Simulation summary

Calculations on PbMgMn2F8 (lead magnesium manganese fluoride) in Cmmm with HSE06 yield a theoretical energy band gap of 5.08 eV.